the Mg3Y3CuZn2 (10-10) surface [P-62m] (slab thickness = 6.4 Å) was studied in HSE06, where its calculated band gap Eg equals 0.00 eV.
the PbSn2Te3 (100) surface [Immm] (slab thickness = 6.7 Å) was studied in HSE06, where its calculated band gap Eg equals 0.00 eV.
Within HSE06, Hf2CSn [R3m] is found to have a calculated band gap Eg of 0.00 eV.
The (101) surface of TaSn2 [I4/mcm] (4.3 Å film) was studied in PBEsol, where its calculated band gap Eg equals 0.00 eV.
the MoCo2Pt (100) surface [I-4m2] (slab thickness = 5.5 Å) was studied in HSE06, where its calculated band gap Eg equals 0.00 eV.
A nanosheet of GeSeTe [P21/m] (2-layer stack) was studied in r2SCAN+rVV10, where its calculated band gap Eg equals 0.00 eV.
the Sn5GeSe6 (010) surface [C2/m] (slab thickness = 18.7 Å) was studied in r2SCAN, where its calculated band gap Eg equals 0.00 eV.
Within HISS, the (010) surface of Ag2Cu7Al3 [Imm2] (11.1 Å film) is found to have a calculated band gap Eg of 0.00 eV.